DFT results

formula  case  theory  remark  result
the gas-phase reaction HfCl4 + Si(OH)(OSiH3)3 → Hf(OSi(OSiH3)3)Cl3 + HCl  second reactant: a molecular model of a lone silanol; surface modeled: silica  PW6B95-D3(BJ)//ωB97X-D3(BJ)  not checked against measurements; the saddle lies below the separated products; another of the model's groups binds in the highest saddle, which may lie too low  Δ‡H at 298 K (singlet PES, referenced to separated reactants) -30.8 kJ mol⁻¹
amorphous InGaO_x (In/Ga = 1/5)  Ga atom (neighbours O at 1.80, 1.93, 2.11 and 2.23 Å; H at 1.56 Å; nearest metal Ga at 2.89 Å; 1.56 Å from the defect) at interstitial H (charge -1; as H on metal; nearest metals Ga at 1.6 Å, Ga at 2.0 Å, Ga at 2.4 Å, In at 3.1 Å and Ga at 3.2 Å)  HSE06 on r2SCAN geometries  such values missed their lab check; a learned potential made the glass; usually not the lowest form at this charge  ⁷¹Ga quadrupolar coupling constant C_Q -35.1 MHz; electric field gradient asymmetry parameter 0.86